According to r2SCAN+U, Fe5Ti3O12 in P1, #1 has a dNN(Ti–O) of 1.84 Å and a dNN(Fe–O) of 1.94 Å.
At the r2SCAN level, NbZnGa2 in I-4m2, #119 shows a dNN(Nb–Ga) of 2.64 Å and a dNN(Zn–Ga) of 2.64 Å.
According to r2SCAN, Cs4Pu3O10 in Amm2, #38 has a dNN(Pu–O) of 1.86 Å and a dNN(Cs–O) of 3.07 Å.
According to r2SCAN, Ta3Si in Pnma, #62 has a dNN(Ta–Si) of 2.58 Å.
At the r2SCAN+U level, AlW3O8 in P-1, #2 shows a dNN(Al–O) of 1.86 Å and a dNN(W–O) of 1.88 Å.
According to r2SCAN, MgNi4B4 in P42/n, #86 has a nearest-neighbour spacing d(B–B) of 1.71 Å, a dNN(Ni–B) of 1.99 Å and a dNN(Mg–B) of 2.55 Å.
At the r2SCAN level, LaMgPd4Al2 in R-3m, #166 shows a dNN(Mg–Pd) of 2.56 Å, a dNN(Pd–Al) of 2.60 Å and a dNN(La–Pd) of 3.12 Å.
At the r2SCAN level, Mg2IrH5 in I4mm, #107 shows a dNN(Ir–H) of 1.65 Å and a dNN(Mg–H) of 2.28 Å.
According to r2SCAN+rVV10, Na3Tb2YTe6 in C2/m has a dNN(Y–Te) of 3.08 Å, a dNN(Tb–Te) of 3.09 Å and a dNN(Na–Te) of 3.21 Å.
At the r2SCAN level, AmMo2O7F in P2/c, #13 shows a dNN(Mo–O) of 1.70 Å and a dNN(Am–F) of 2.21 Å.
According to r2SCAN+rVV10, YScSbSe in R3m, #160 has a dNN(Sc–Se) of 2.76 Å, a dNN(Sc–Sb) of 2.91 Å and a dNN(Y–Se) of 2.95 Å.
At the r2SCAN level, TlAgV2O6 in C2/c, #15 shows a dNN(V–O) of 1.64 Å, a dNN(Ag–O) of 2.41 Å and a dNN(Tl–O) of 2.67 Å.
At the r2SCAN level, Ba2NbN3 in Cmce shows a dNN(Nb–N) of 1.91 Å and a dNN(Ba–N) of 2.78 Å.
According to r2SCAN, CaRuB4 in Pbam, #55 has a nearest-neighbour spacing d(B–B) of 1.72 Å, a dNN(Ru–B) of 2.28 Å and a dNN(Ca–B) of 2.63 Å.
At the r2SCAN level, P2SeO7 in Pa-3 shows a dNN(P–O) of 1.51 Å and a dNN(Se–O) of 2.00 Å.
According to r2SCAN, BaMg2RhZn in P4/mmm, #123 has a dNN(Rh–Zn) of 2.51 Å, a dNN(Mg–Rh) of 2.52 Å and a dNN(Ba–Mg) of 3.55 Å.
At the r2SCAN+U level, Fr2Pu3O8(TeO3)2 in P-1, #2 shows a dNN(Pu–O) of 1.77 Å, a dNN(Te–O) of 1.85 Å and a dNN(Fr–O) of 3.08 Å.
At the r2SCAN+rVV10 level, Zn2AuGaTe4 in I-42m, #121 shows a dNN(Ga–Te) of 2.63 Å, a dNN(Zn–Te) of 2.64 Å and a dNN(Au–Te) of 2.71 Å.
At the r2SCAN level, Cu6InAl6 in Immm, #71 shows a nearest-neighbour spacing d(Cu–Cu) of 2.50 Å, a dNN(Cu–Al) of 2.51 Å, a nearest-neighbour spacing d(Al–Al) of 2.60 Å and a dNN(In–Al) of 2.94 Å.
According to r2SCAN, Ag2Ga3 in C2/c, #15 has a dNN(Ag–Ga) of 2.61 Å.
According to r2SCAN, Sr2AuZnN in P21/m, #11 has a dNN(Zn–N) of 1.91 Å, a dNN(Sr–N) of 2.54 Å and a dNN(Au–Zn) of 2.56 Å.
At the r2SCAN+rVV10 level, RbBeCl3 in C2/m, #12 shows a dNN(Be–Cl) of 1.98 Å and a dNN(Rb–Cl) of 3.33 Å.
According to r2SCAN, NbMo6Cr in Amm2, #38 has a nearest-neighbour spacing d(Mo–Mo) of 2.69 Å, a dNN(Mo–Cr) of 2.70 Å and a dNN(Nb–Mo) of 2.70 Å.
At the r2SCAN level, Y3Fe2Ni4 in C2/m, #12 shows a dNN(Fe–Ni) of 2.37 Å and a dNN(Y–Ni) of 2.76 Å.